Relaxed structures from a DFT study of interstitial H in Al4Sb3As (P-43m)

They can include metastable forms and reference structures, such as a clean host or a free molecule. Learned potentials proposed many of the starting structures, and made any amorphous part.

A periodic cell (Al48As12HSb36, charge +1), relaxed in r2SCAN+rVV10:
97
Lattice="6.0351 12.0703 6.0351 6.0351 6.0351 -12.0703 -6.0351 12.0703 -6.0351" pbc="T T T"
Al 1.419 16.649 -13.494
As 0.001 12.069 -12.072
Sb 3.013 15.087 -12.072
As -0.005 18.1 -12.051
Sb 3.015 21.124 -12.066
Al 4.576 10.649 -10.649
Al 1.446 13.514 -10.628
Al -1.46 16.643 -10.618
Al 4.581 16.658 -10.625
Al 1.449 19.555 -10.614
Al 4.586 22.692 -10.618
Sb 3.014 12.071 -9.055
Sb 0 15.08 -9.058
Sb 6.021 15.083 -9.059
Sb 3.017 18.103 -9.056
Sb 6.034 21.122 -9.053
Sb 3.016 24.139 -9.052
Sb 6.042 27.144 -9.052
Sb 5.975 9.118 -8.986
Al 4.576 7.453 -7.458
Al 1.453 10.608 -7.495
Al -1.423 13.489 -7.494
Al 4.581 13.518 -7.483
Al 1.452 16.648 -7.493
Al 7.457 16.653 -7.487
Al 4.583 19.553 -7.488
Al 1.447 22.69 -7.487
Al 7.476 22.695 -7.486
Al 4.584 25.58 -7.48
Al 7.485 10.662 -7.438
Sb 9.008 15.046 -6.063
Sb -2.951 15.154 -6.096
As 0.021 18.114 -6.057
As -0.002 6.034 -6.035
Sb 3.013 9.045 -6.035
As 0.019 12.065 -6.04
As 6.014 12.079 -6.014
Sb 3.016 15.088 -6.038
As 6.025 18.103 -6.038
Sb 3.023 21.128 -6.041
Sb 9.04 21.125 -6.027
H -5.332 12.713 -5.337
Al 1.443 7.479 -4.589
Al -1.423 10.614 -4.617
Al 4.577 10.614 -4.583
Al 1.456 13.52 -4.586
Al 7.462 13.507 -4.568
Al -1.403 16.697 -4.585
Al 4.584 16.654 -4.588
Al 1.468 19.541 -4.609
Al 7.467 19.547 -4.592
Al 4.594 22.691 -4.596
Al 10.528 16.562 -4.545
Al -4.23 13.879 -4.23
Sb -0.027 21.08 -3.064
Sb 0.009 3.02 -3.031
Sb 3.016 6.036 -3.022
Sb -0.002 9.052 -3.023
Sb 6.033 9.053 -3.019
Sb -2.954 12.014 -2.954
Sb 3.015 12.068 -3.018
Sb 0.005 15.088 -3.02
Sb 6.03 15.094 -3.013
Sb 3.019 18.104 -3.019
Sb 9.039 18.11 -3.016
Sb 6.029 21.118 -3.022
Sb 3.02 24.145 -3.033
Al 1.421 4.615 -1.459
Al -1.461 7.489 -1.461
Al 4.587 7.483 -1.455
Al 1.446 10.623 -1.454
Al 4.583 13.519 -1.452
Al -1.452 19.533 -1.452
Al 4.59 19.545 -1.452
Al 1.49 22.596 -1.544
Al -1.411 13.529 -1.411
Al 1.452 16.657 -1.449
Al 7.475 16.655 -1.442
As -0.005 6.053 -0.005
Sb 3.011 9.047 -0.014
As 0.011 12.061 0.011
As 6.033 12.068 -0.01
Sb 3.018 15.087 -0.001
Sb 9.049 15.083 -0.006
As -0.004 18.096 -0.004
Sb 3.019 21.109 0.006
Al 1.449 7.491 1.449
Al 4.584 10.618 1.421
Al 1.441 13.525 1.441
Al 7.478 13.512 1.432
Al 4.584 16.66 1.44
Al 1.443 19.536 1.443
Sb 3.01 6.028 3.01
Sb 2.986 12.04 2.985
Sb 3.014 18.098 3.014
Al 4.503 13.562 4.503
As 5.817 11.841 5.816

A periodic cell (Al48As12HSb36, charge -1), relaxed in r2SCAN+rVV10:
97
Lattice="6.0351 12.0703 6.0351 6.0351 6.0351 -12.0703 -6.0351 12.0703 -6.0351" pbc="T T T"
Al 1.459 16.648 -13.523
Sb 3.005 9.083 -12.064
As 0.011 12.08 -12.086
Sb -3.002 15.094 -12.084
Sb 3.045 15.071 -12.098
As 0.012 18.111 -12.095
Sb 3.029 21.131 -12.09
Al 4.67 10.551 -10.595
Al 1.496 13.498 -10.639
Al 4.605 16.646 -10.643
Al -1.411 16.651 -10.64
Al 1.467 19.55 -10.646
Al 4.6 22.694 -10.641
Sb 6.23 8.91 -9.213
Sb 3.054 12.027 -9.076
Sb -2.976 12.096 -9.11
Sb 0.068 15.096 -9.082
Sb 6.049 15.072 -9.073
Sb 3.043 18.106 -9.075
Sb 0.015 21.116 -9.07
Sb 6.054 21.126 -9.069
Sb 3.028 24.136 -9.066
Sb 6.041 27.163 -9.077
Sb 3.005 6.051 -9.032
Al 4.672 7.524 -7.569
Al 7.475 10.572 -7.559
Al 1.457 10.62 -7.492
Al -1.418 13.543 -7.533
Al 4.598 13.498 -7.504
Al 7.489 16.648 -7.498
Al 1.476 16.674 -7.487
Al 4.604 19.553 -7.501
Al 10.533 19.577 -7.526
Al 1.464 22.684 -7.492
Al 7.488 22.705 -7.49
Al 4.599 25.595 -7.501
Sb 3.053 9.034 -6.087
As 6.043 12.029 -6.074
H -3.456 12.064 -6.053
As -0.005 12.062 -6.053
Sb 9.034 15.041 -6.066
Sb -2.966 15.124 -6.08
Sb 3.031 15.072 -6.052
Sb -2.972 9.008 -6.014
As 0.032 18.125 -6.03
As 6.043 18.097 -6.049
As 11.827 18.095 -6.049
Sb 3.03 21.108 -6.045
Al -4.366 13.185 -4.934
Al 1.496 7.466 -4.62
Al -1.409 10.581 -4.569
Al 4.594 10.604 -4.614
Al 1.448 13.503 -4.608
Al 7.474 13.479 -4.618
Al 4.598 16.642 -4.601
Al 10.528 16.619 -4.571
Al -1.43 16.677 -4.598
Al 7.49 19.549 -4.6
Al 4.603 22.687 -4.615
Al 1.432 19.606 -4.543
Sb -3 6.029 -3.022
Sb 3.05 6.024 -3.036
Sb 0.076 9.026 -3.02
Sb -2.974 12.027 -3
Sb 3.032 12.061 -3.038
Sb 0.011 15.085 -3.035
Sb 6.053 15.073 -3.034
Sb -2.98 18.12 -3.009
Sb 3.031 18.102 -3.042
Sb 6.04 21.119 -3.031
Sb 0.181 21.259 -2.888
Al 1.464 4.592 -1.464
Al -1.407 7.471 -1.468
Al 4.606 7.479 -1.452
Al -1.438 13.517 -1.461
Al 4.601 13.506 -1.461
Al 1.464 16.656 -1.464
Al 7.486 16.654 -1.45
Al 4.601 19.535 -1.463
Al -1.372 19.609 -1.5
Al 1.493 10.609 -1.439
Al 1.662 23.005 -1.144
As 0.017 6.02 -0.003
Sb 3.067 9.055 0.024
As 0.013 12.062 -0.023
As 6.046 12.058 -0.009
Sb 3.031 15.081 -0.016
As 0.011 18.104 -0.02
As 6.044 18.093 -0.004
Al 1.48 7.466 1.435
Al 1.451 13.509 1.422
Al 7.494 13.519 1.423
Al 4.6 16.646 1.443
Al 1.46 19.536 1.438
Al 4.672 10.58 1.501
Sb 3.005 12.045 2.969
Sb 6.043 15.075 3.016

A periodic cell (Al48As12HSb36, atomic moments summing to 0.4 μB), relaxed in r2SCAN+rVV10:
97
Lattice="6.0351 12.0703 6.0351 6.0351 6.0351 -12.0703 -6.0351 12.0703 -6.0351" pbc="T T T"
H 0.724 18.887 -17.379
Sb 0.003 15.092 -15.094
Al 1.438 16.672 -13.518
Sb 3.032 9.041 -12.064
As 0.008 12.07 -12.071
Sb 3.009 15.091 -12.081
As 0.001 18.108 -12.059
Sb 3.027 21.137 -12.061
Al 4.596 10.63 -10.625
Al 1.451 13.519 -10.628
Al -1.451 16.654 -10.621
Al 4.582 16.657 -10.631
Al 1.456 19.561 -10.621
Al 4.591 22.701 -10.608
Sb 3.028 6.038 -9.06
Sb 3.013 12.068 -9.057
Sb -0.003 15.077 -9.061
Sb 6.02 15.08 -9.061
Sb 3.024 18.107 -9.057
Sb 6.024 9.148 -8.957
Sb -3.024 12.072 -9.044
Sb 6.044 21.129 -9.048
Sb 3.017 24.149 -9.045
Al 4.596 7.478 -7.478
Al 1.449 10.618 -7.486
Al -1.442 13.513 -7.475
Al 4.579 13.515 -7.482
Al 1.457 16.643 -7.503
Al 7.462 16.648 -7.488
Al 4.592 19.558 -7.486
Al 1.451 22.693 -7.482
Al 7.494 22.688 -7.472
Al 4.596 25.591 -7.48
Al 7.483 10.683 -7.414
Sb 8.984 15.024 -6.052
As 0.043 18.121 -6.072
As 0 6.035 -6.027
Sb 3.01 9.041 -6.039
Sb -3.024 9.057 -6.033
As 0.011 12.073 -6.034
As 5.999 12.086 -5.992
Sb 3.018 15.088 -6.035
Sb -2.922 15.182 -6.046
As 6.032 18.104 -6.035
Sb 3.037 21.139 -6.038
Sb 3.018 27.156 -6.035
Al 1.442 7.484 -4.584
Al -1.447 10.636 -4.597
Al 4.568 10.608 -4.579
Al 1.449 13.526 -4.579
Al 7.442 13.505 -4.556
Al 10.531 16.562 -4.598
Al -1.379 16.718 -4.587
Al 4.589 16.658 -4.584
Al 1.479 19.539 -4.628
Al 7.482 19.55 -4.588
Al 4.597 22.705 -4.581
Al -4.325 13.81 -4.323
Sb -0.016 21.059 -3.086
Sb 0.007 3.007 -3.004
Sb -3.017 6.031 -3.016
Sb 3.013 6.033 -3.023
Sb -0.01 9.056 -3.026
Sb 6.036 9.054 -3.018
Sb -2.949 12.068 -2.95
Sb 3.014 12.072 -3.012
Sb 0.009 15.101 -3.008
Sb 6.031 15.105 -2.997
Sb -3.015 18.095 -3.015
Sb 3.027 18.114 -3.018
Sb 6.035 21.12 -3.018
Al -1.451 7.486 -1.452
Al 4.588 7.48 -1.457
Al 1.44 10.622 -1.453
Al -1.452 19.544 -1.452
Al 1.438 22.598 -1.539
Al 1.446 4.594 -1.439
Al -1.41 13.529 -1.409
Al 4.584 13.523 -1.442
Al 1.462 16.666 -1.445
Al 7.491 16.671 -1.439
Al 4.59 19.556 -1.439
As 0.001 6.043 0.001
Sb 3.01 9.045 -0.016
As 0.009 12.063 0.009
As 6.035 12.069 -0.002
Sb 3.022 15.095 0.009
As 0 18.104 0
Al 4.583 10.613 1.427
Al 1.431 13.524 1.43
Al 7.483 13.515 1.447
Al 1.448 19.548 1.448
Al 1.454 7.482 1.454
Al 4.598 16.654 1.459
Sb 2.96 12.039 2.96
Al 4.499 13.498 4.498
As 5.729 11.752 5.728

A periodic cell (Al48As12HSb36, charge +1), relaxed in r2SCAN+rVV10:
97
Lattice="6.0351 12.0703 6.0351 6.0351 6.0351 -12.0703 -6.0351 12.0703 -6.0351" pbc="T T T"
Sb 3.01 12.072 -15.071
Al 1.232 16.866 -13.715
H 2.267 15.55 -13.158
As 6.033 6.035 -12.069
Sb 3.022 21.14 -12.066
As 6.041 24.144 -12.061
As -0.029 18.127 -12.032
Sb 3.253 14.859 -11.831
Al 4.593 10.599 -10.619
Al 1.38 13.441 -10.559
Al -1.474 16.639 -10.614
Al 4.647 16.766 -10.587
Al 1.457 19.586 -10.62
Al 4.594 22.705 -10.614
Sb 6.03 15.075 -9.064
Sb 6.035 21.122 -9.051
Sb 3.011 24.139 -9.052
Sb 5.972 27.134 -9.095
Sb 6.041 9.044 -9.037
Sb 3.029 12.04 -9.03
Sb -3.023 12.072 -9.048
Sb -0.007 15.09 -9.043
Sb 3.002 18.122 -9.045
Al 4.559 7.5 -7.483
Al 1.438 10.603 -7.468
Al 7.482 10.634 -7.483
Al -1.442 13.498 -7.477
Al 4.581 13.523 -7.474
Al 1.45 16.654 -7.473
Al 7.474 16.671 -7.49
Al 4.588 19.564 -7.476
Al 10.619 19.553 -7.483
Al 1.443 22.696 -7.48
Al 7.483 22.68 -7.476
Al 4.556 25.586 -7.466
Sb 9.032 15.078 -6.053
As -0.003 6.04 -6.025
Sb 3.014 9.053 -6.011
As 0.007 12.059 -6.023
As 6.036 12.075 -6.036
Sb -2.987 15.07 -6.028
Sb 3.019 15.088 -6.029
As 0.005 18.106 -6.035
As 6.029 18.105 -6.034
Sb 3.011 21.122 -6.034
Sb 9.052 21.114 -6.029
As 6.019 24.124 -6.045
Al 1.444 7.481 -4.578
Al -1.446 10.603 -4.595
Al 4.589 10.636 -4.586
Al -4.594 13.534 -4.602
Al 1.451 13.518 -4.584
Al 7.475 13.524 -4.583
Al -1.439 16.665 -4.587
Al 4.586 16.663 -4.583
Al 10.578 16.679 -4.621
Al 1.447 19.556 -4.585
Al 7.473 19.556 -4.587
Al 4.571 22.688 -4.58
Sb 3.019 6.034 -3.01
Sb 0.002 9.056 -2.999
Sb 6.03 9.058 -3.016
Sb -2.984 12.103 -3.033
Sb 3.024 12.076 -3.014
Sb 0.011 15.095 -3.018
Sb 6.033 15.09 -3.014
Sb -3.008 18.103 -3.011
Sb 3.017 18.107 -3.016
Sb 9.04 18.107 -3.012
Sb 0.001 21.122 -3.014
Sb 6.029 21.121 -3.016
Al 1.483 4.545 -1.455
Al -1.337 7.374 -1.465
Al 4.593 7.482 -1.448
Al 1.47 10.622 -1.447
Al 4.591 13.524 -1.443
Al -1.438 13.555 -1.437
Al 1.453 16.666 -1.443
Al 7.469 16.664 -1.444
Al -1.441 19.555 -1.445
Al 4.587 19.55 -1.448
Al 1.442 22.697 -1.448
As 0.063 5.969 0.024
Sb 3.03 9.05 0.003
As 0.029 12.098 -0.019
As 6.034 12.068 0.002
Sb 3.028 15.098 0.001
Sb 9.032 15.086 0.005
Sb 3.018 21.123 -0.007
Al 1.471 7.479 1.445
Al 1.462 19.56 1.439
Al 4.592 10.626 1.451
Al 1.465 13.54 1.452
Al 7.47 13.515 1.453
Al 4.587 16.666 1.454
Sb 3.018 12.069 3.016
Sb 6.029 15.084 3.021

A periodic cell (Al48As12HSb36, charge +1), relaxed in r2SCAN+rVV10:
97
Lattice="6.0351 12.0703 6.0351 6.0351 6.0351 -12.0703 -6.0351 12.0703 -6.0351" pbc="T T T"
Al 1.463 16.651 -13.547
Sb 3.025 9.047 -12.069
As 0.005 12.062 -12.066
Sb 3.009 15.075 -12.081
As -0.031 18.063 -12.102
Sb 3.047 21.146 -12.113
Al 1.225 19.752 -10.847
Al 4.661 16.599 -10.705
Al 4.589 10.623 -10.627
Al 1.454 13.506 -10.618
Al -1.475 16.65 -10.608
Al 4.591 22.699 -10.603
H 2.365 19.128 -9.658
Sb 6.036 9.047 -9.056
Sb -0.008 15.076 -9.061
Sb 6.041 21.106 -9.054
Sb 6.039 27.145 -9.053
Sb 0.001 9.046 -9.046
Sb 3.022 12.06 -9.05
Sb 6.055 15.075 -9.034
Sb 3.022 24.143 -9.048
Sb 3.26 17.853 -8.809
Al 4.567 7.487 -7.505
Al 1.445 10.623 -7.483
Al 7.472 10.643 -7.509
Al -1.455 13.51 -7.481
Al 4.586 13.504 -7.486
Al 7.512 16.654 -7.471
Al 1.467 22.699 -7.482
Al 7.488 22.689 -7.479
Al 4.596 25.585 -7.476
Al 1.372 16.593 -7.406
Al 4.697 19.579 -7.375
As 0.004 6.028 -6.032
Sb 3.016 9.046 -6.036
As -6.031 12.063 -6.033
As 0.003 12.068 -6.037
As 6.04 12.068 -6.033
Sb -3.017 15.085 -6.037
Sb 3.037 15.069 -6.011
Sb 9.068 15.072 -6.027
As -0.01 18.118 -6.016
As 6.096 18.081 -5.976
Sb 3.016 21.108 -6.032
Sb 3.019 27.143 -6.032
Al 1.442 7.484 -4.591
Al -1.442 10.616 -4.597
Al 4.56 10.647 -4.602
Al -4.589 13.518 -4.595
Al 1.437 13.51 -4.58
Al 7.486 13.519 -4.586
Al -1.457 16.653 -4.584
Al 4.599 16.656 -4.561
Al 10.633 16.653 -4.588
Al 1.456 19.549 -4.567
Al 7.517 19.563 -4.554
Al 4.592 22.691 -4.583
Sb 3.001 6.03 -3.016
Sb -0.001 9.049 -3.018
Sb 5.991 9.08 -2.993
Sb -3.014 12.064 -3.034
Sb 3.015 12.076 -3.008
Sb 0.005 15.091 -3.016
Sb 6.042 15.073 -3.006
Sb -3.009 18.113 -3.019
Sb 3.023 18.098 -3.004
Sb 9.06 18.081 -3.01
Sb 0.006 21.113 -3.006
Sb 3.018 24.13 -3.015
Al -1.444 7.474 -1.458
Al 1.454 10.614 -1.458
Al -1.442 13.501 -1.477
Al 1.44 4.581 -1.445
Al 4.563 7.465 -1.445
Al 4.598 13.508 -1.438
Al 1.456 16.649 -1.438
Al 7.483 16.651 -1.439
Al -1.436 19.543 -1.439
Al 4.593 19.55 -1.441
Al 1.452 22.689 -1.442
As 0 6.034 0.001
Sb 3.022 9.053 0.004
As 0.021 12.083 -0.014
As 6.045 12.054 0.006
Sb 3.031 15.079 0.005
As 0.008 18.088 0.009
Sb 3.021 21.113 0.001
Al 1.455 7.477 1.437
Al 1.456 19.546 1.449
Al 4.598 10.614 1.454
Al 1.47 13.514 1.453
Al 7.485 13.511 1.454
Al 4.596 16.655 1.451
Sb 3.03 12.062 3.022
Sb 6.037 15.078 3.02
Sb 3.02 18.093 3.019
Al 4.594 13.515 4.591

A periodic cell (Al24As6HSb18, charge +1), relaxed in r2SCAN+rVV10 with forces of up to 0.43 eV/Å left:
49
Lattice="-6.0351 -6.0351 6.0351 -6.0351 6.0351 6.0351 -6.0351 0 -12.0703" pbc="T T T"
Al -7.495 1.456 -7.508
Sb -9.068 -3.019 -6.054
Sb -9.069 3.008 -6.059
As -6.056 0.019 -6.037
Al -10.634 -4.584 -4.61
Al -7.51 -1.445 -4.625
Al -4.582 1.444 -4.602
Al -10.632 1.451 -4.608
Sb -3.007 -0.004 -3.051
Sb -12.075 -3.02 -3.038
Sb -6.074 -2.986 -3.017
Sb -9.073 -0.01 -3.038
Sb -12.086 3.009 -3.035
Al -10.618 -1.475 -1.47
Al -4.545 -1.465 -1.468
Al -7.412 1.353 -1.513
Al -13.546 1.456 -1.471
Al -10.703 4.641 -1.498
Sb -8.823 3.221 -0.229
Sb -9.056 -3.023 -0.011
As -12.098 -0.026 -0.045
As -5.995 -0.024 -0.015
H -9.649 2.445 1.095
Al -13.546 -1.474 1.425
Al -7.456 -1.474 1.408
Al -1.433 -1.429 1.428
Al -4.563 1.444 1.432
Al -7.357 4.697 1.439
Al -10.825 1.237 1.626
Sb -12.06 -3.009 2.998
Sb -6.028 -3.02 3.002
Sb -15.088 0.004 2.994
Sb -9.007 -0.043 3.011
Sb -3.014 -0.008 3.004
Sb -6.026 3.011 2.981
Al -7.474 -4.593 4.565
Al -10.597 -1.466 4.587
Al -4.593 -1.443 4.569
Al -13.529 1.446 4.581
Al -7.471 1.462 4.569
Sb -9.034 -3.03 6.021
As -6.035 0.006 6.012
As -11.994 0.065 5.993
Sb -9.018 3.028 6.02
Al -7.475 -1.444 7.458
Al -10.576 1.484 7.478
Sb -9.048 -0.011 9.031
Al -10.625 -1.449 10.598
As -12.061 -0.001 12.045

A periodic cell (Al48As12HSb36, charge +1), relaxed in r2SCAN+rVV10:
97
Lattice="6.0351 12.0703 6.0351 6.0351 6.0351 -12.0703 -6.0351 12.0703 -6.0351" pbc="T T T"
Sb 0.008 15.091 -15.097
Al 1.452 16.664 -13.526
Al 4.559 25.572 -13.498
Sb 3.033 9.048 -12.077
As 0.072 12.129 -12.094
Sb -3.009 15.091 -12.078
Sb 3.044 15.107 -12.087
As 0.005 18.105 -12.075
Sb 3.021 21.122 -12.081
Al 4.595 10.623 -10.629
Al 7.474 13.515 -10.627
Al 1.497 13.56 -10.623
Al -1.44 16.663 -10.63
Al 4.603 16.663 -10.634
Al 1.452 19.559 -10.64
Al 4.585 22.686 -10.636
Sb 3.033 6.031 -9.06
Sb 6.04 9.047 -9.061
Sb 3.023 12.063 -9.06
Sb -0.001 15.082 -9.06
Sb 6.032 15.082 -9.055
Sb 3.006 18.092 -9.065
Sb 6.047 21.127 -9.055
Sb 3.032 24.146 -9.058
Sb 9.054 18.101 -9.045
Al 4.595 7.485 -7.491
Al 1.453 10.624 -7.489
Al 7.479 10.62 -7.492
Al -1.444 13.513 -7.491
Al 4.593 13.506 -7.492
Al 1.462 16.629 -7.493
Al 7.488 16.639 -7.491
Al 4.653 19.463 -7.534
Al 7.513 22.697 -7.49
Al 1.357 22.76 -7.542
Al 4.6 25.608 -7.489
Sb 3.248 21.358 -6.269
Sb -3.026 15.074 -6.056
As -0.03 18.075 -6.079
Sb -3.011 9.048 -6.031
Sb 3.022 9.048 -6.045
As 0.001 12.063 -6.045
As 6.039 12.063 -6.038
Sb 3.021 15.065 -6.041
Sb 9.049 15.085 -6.021
As 6.058 18.083 -6.02
H 2.419 20.539 -4.94
Al 1.451 7.489 -4.598
Al -1.441 10.626 -4.589
Al 4.577 10.629 -4.601
Al -4.586 13.515 -4.595
Al 1.442 13.511 -4.594
Al 7.472 13.519 -4.593
Al -1.474 16.631 -4.593
Al 4.596 16.625 -4.608
Al 10.635 16.662 -4.599
Al 7.508 19.555 -4.595
Al 4.71 22.805 -4.569
Al 1.233 19.337 -4.395
Sb -3.003 6.034 -3.031
Sb 3.015 6.028 -3.03
Sb 0.005 9.049 -3.025
Sb 6.021 9.038 -3.031
Sb -3.015 12.069 -3.025
Sb 3.014 12.066 -3.021
Sb -0.001 15.081 -3.026
Sb 6.039 15.081 -3.01
Sb 3.048 18.055 -2.992
Sb -0.048 21.144 -2.99
Sb 6.046 21.113 -3.033
Sb 3.017 24.135 -3.036
Al 1.444 4.592 -1.457
Al -1.44 7.484 -1.457
Al 4.555 7.498 -1.462
Al 1.439 10.628 -1.457
Al -1.45 13.516 -1.456
Al 4.57 13.524 -1.458
Al 7.494 16.663 -1.46
Al 1.436 16.628 -1.429
Al 4.592 19.57 -1.444
Al 1.469 22.688 -1.445
As 0.001 6.032 -0.007
Sb 3.002 9.051 -0.004
As 0.005 12.078 -0.004
As 6.018 12.087 0.012
Sb 3.024 15.082 0.013
As 0.004 18.102 0
As 6.045 18.108 -0.017
As 0.01 24.137 -0.015
Al 4.559 10.629 1.428
Al 1.455 13.511 1.443
Al 7.49 13.534 1.439
Al 4.6 16.667 1.434
Al 1.451 19.552 1.446
Sb 3.014 6.029 3.009
Sb 6.039 15.089 3.008
Al 4.599 13.519 4.577

A periodic cell (Al24As6HSb18, charge +1), relaxed in HSE06 with forces of up to 0.24 eV/Å left:
49
Lattice="-6.0351 -6.0351 6.0351 -6.0351 6.0351 6.0351 -6.0351 0 -12.0703" pbc="T T T"
Al -7.493 1.422 -7.466
Sb -8.984 -2.949 -6.096
As -6.019 0.018 -6.03
Sb -9.047 3.008 -6.025
H -11.358 -5.401 -5.33
Al -7.45 -1.416 -4.575
Al -10.617 1.444 -4.583
Al -4.582 1.471 -4.589
Al -10.249 -4.209 -4.215
Sb -6.04 -3.02 -3.018
Sb -15.079 0.004 -3.022
Sb -9.053 0 -3.019
Sb -3.049 -0.027 -3.049
Sb -12.063 3.008 -3.014
Sb -6.038 3.017 -3.015
Sb -12.129 -2.947 -2.947
Al -4.605 -1.453 -1.454
Al -7.49 1.452 -1.456
Al -10.604 -1.416 -1.411
Al -13.49 1.421 -1.448
Al -10.641 4.577 -1.426
Sb -9.044 -3.015 0.001
As -12.053 0.019 0.026
As -6.045 -0.005 -0.016
Sb -9.058 3.012 -0.007
Al -13.492 -1.457 1.43
Al -7.484 -1.445 1.442
Al -4.598 1.43 1.42
Al -7.494 4.577 1.432
Al -10.606 1.463 1.469
Sb -6.029 -3.011 3.007
Sb -9.054 -0.015 3.015
Sb -3.032 0.008 3.013
Sb -6.062 2.976 2.975
Sb -15.019 -0.054 3.085
Al -7.567 -4.54 4.502
Al -4.54 4.483 4.49
Al -10.623 -1.452 4.582
Al -4.613 -1.427 4.58
Al -7.496 1.436 4.575
Al -13.478 1.456 4.628
As -6.252 5.804 5.816
Sb -9.064 -3.015 6.042
As -6.038 0.015 6.034
Sb -9.095 2.978 6.008
As -12.06 -0.016 6.051
Al -7.49 -1.431 7.455
Al -10.633 1.433 7.491
Al -7.58 4.486 7.526

A periodic cell (Al24As6HSb18, net moment 1 μB), relaxed in HSE06 with forces of up to 0.14 eV/Å left:
49
Lattice="-6.0351 -6.0351 6.0351 -6.0351 6.0351 6.0351 -6.0351 0 -12.0703" pbc="T T T"
Al -10.618 -1.443 -7.48
Al -7.488 1.452 -7.495
As -6.011 0.046 -6.057
Sb -8.959 -2.924 -6.047
As -12.065 0.001 -6.032
Sb -9.053 3.016 -6.033
H -11.349 -5.258 -5.304
Al -13.509 -1.443 -4.586
Al -7.424 -1.39 -4.585
Al -10.616 1.45 -4.581
Al -4.589 1.484 -4.613
Al -10.352 -4.287 -4.315
Sb -3.073 -0.021 -3.077
Sb -6.044 -3.014 -3.009
Sb -15.081 -0.009 -3
Sb -9.05 0.001 -3.019
Sb -12.071 3.017 -3.022
Sb -12.077 -2.919 -2.922
Al -4.591 -1.461 -1.457
Al -7.489 1.452 -1.46
Al -10.627 4.598 -1.453
Al -10.606 -1.391 -1.385
Al -13.504 1.448 -1.434
Sb -9.028 -3.004 0.004
As -12.064 0.04 0.047
As -6.041 -0.015 -0.025
Sb -9.068 3.01 -0.013
Al -4.588 1.411 1.408
Al -7.5 4.559 1.443
Al -7.467 -1.451 1.459
Al -13.518 -1.436 1.45
Al -10.611 1.47 1.483
Sb -12.071 -3.012 3.015
Sb -6.03 -3.028 3.032
Sb -9.05 -0.014 3.024
Sb -3.018 -0.006 2.999
Sb -6.052 2.947 2.96
Sb -15.017 0.002 3.092
Al -7.565 -4.608 4.501
Al -4.588 4.484 4.498
Al -10.609 -1.466 4.596
Al -13.468 1.442 4.64
Al -7.488 1.434 4.587
As -6.311 5.735 5.753
Sb -9.036 -3.034 6.04
Sb -9.117 2.948 6.023
As -12.056 -0.041 6.071
Al -10.64 1.406 7.512
Al -7.575 4.484 7.476

A periodic cell (Al24As6HSb18, charge -1), relaxed in HSE06 with forces of up to 0.16 eV/Å left:
49
Lattice="-6.0351 -6.0351 6.0351 -6.0351 6.0351 6.0351 -6.0351 0 -12.0703" pbc="T T T"
Al -7.423 1.498 -7.563
Sb -9.037 -2.964 -6.058
As -6.055 0.019 -6.044
Sb -9.005 2.977 -6.037
Al -10.41 -4.913 -4.911
Al -7.501 -1.417 -4.572
Al -10.607 1.45 -4.596
Al -4.608 1.456 -4.588
Al -13.466 -1.497 -4.538
Sb -11.904 -3.137 -3.16
Sb -6.055 -3.003 -3.007
Sb -15.049 0.018 -3.048
Sb -9.073 0.007 -2.981
Sb -3.057 -0.008 -3.034
Sb -12.041 3.048 -3.033
Al -10.689 -1.482 -1.483
Al -13.515 1.492 -1.474
Al -4.611 -1.43 -1.425
Al -7.495 1.472 -1.429
Al -10.614 4.594 -1.415
Al -16.464 -1.132 -1.128
Sb -9.084 -2.986 0.013
H -15.505 -0.003 0.025
As -12.098 0.003 -0.002
As -6.056 0.026 0.035
As -0.259 0.011 0
Sb -9.051 3.026 0.05
Al -13.535 -1.46 1.472
Al -1.546 -1.472 1.49
Al -7.504 -1.439 1.475
Al -10.642 1.442 1.458
Al -4.644 1.513 1.512
Al -7.446 4.543 1.533
Sb -12.059 -3.005 3.041
Sb -6.051 -3.011 3.045
Sb -9.053 0.031 3.047
Sb -3.054 0.035 3.038
Sb -15.066 -0.011 3.076
Sb -5.895 3.157 3.17
Al -7.604 -4.533 4.57
Al -10.636 -1.415 4.617
Al -4.611 -1.41 4.608
Al -13.535 1.478 4.621
Al -7.443 1.519 4.566
Sb -9.095 2.999 6.034
Sb -9.096 -2.974 6.081
As -12.11 0.007 6.071
As -6.066 0.018 6.053
Al -10.641 1.44 7.502

A periodic cell (Al24As6HSb18, charge +1), relaxed in DD-RSH-CAM with forces of up to 0.21 eV/Å left:
49
Lattice="-6.0351 -6.0351 6.0351 -6.0351 6.0351 6.0351 -6.0351 0 -12.0703" pbc="T T T"
Al -7.493 1.421 -7.465
Sb -8.985 -2.95 -6.1
As -6.019 0.018 -6.029
Sb -9.047 3.008 -6.025
H -11.356 -5.399 -5.328
Al -7.451 -1.416 -4.577
Al -10.618 1.443 -4.583
Al -4.582 1.471 -4.589
Al -10.251 -4.211 -4.217
Sb -6.041 -3.02 -3.018
Sb -15.079 0.004 -3.021
Sb -9.053 -0.001 -3.019
Sb -3.048 -0.027 -3.048
Sb -12.063 3.008 -3.015
Sb -6.038 3.017 -3.015
Sb -12.133 -2.948 -2.948
Al -4.606 -1.452 -1.453
Al -7.489 1.451 -1.455
Al -10.606 -1.417 -1.412
Al -13.489 1.42 -1.449
Al -10.643 4.578 -1.425
Sb -9.044 -3.015 0.001
As -12.052 0.018 0.026
As -6.045 -0.005 -0.016
Sb -9.058 3.012 -0.008
Al -13.491 -1.457 1.428
Al -7.483 -1.445 1.442
Al -4.598 1.429 1.42
Al -7.494 4.577 1.432
Al -10.606 1.463 1.469
Sb -6.029 -3.011 3.007
Sb -9.054 -0.015 3.015
Sb -3.031 0.008 3.013
Sb -6.062 2.977 2.975
Sb -15.02 -0.056 3.084
Al -7.564 -4.541 4.505
Al -4.542 4.486 4.493
Al -10.624 -1.451 4.583
Al -4.614 -1.426 4.58
Al -7.495 1.435 4.576
Al -13.479 1.455 4.628
As -6.247 5.808 5.82
Sb -9.064 -3.016 6.042
As -6.038 0.015 6.034
Sb -9.095 2.979 6.008
As -12.06 -0.015 6.051
Al -7.49 -1.43 7.454
Al -10.634 1.432 7.49
Al -7.578 4.489 7.524
